Simulation summary

We ran r2SCAN+rVV10 on C2H2 on Si(100)-(2×1) bearing an OH–H pair on every dimer in the same-side (non-alternating) arrangement along the row (coverage 0.85 per nm², reacted: 2 of its C on 1 Si, inserted into a surface bond, and in the surface 1 Si-Si bond opened) (remark: not checked against measurements; other products may be lower) and found that its adsorption energy with surface reaction, referenced to the gas-phase molecule (exothermic negative) is -2.21 eV.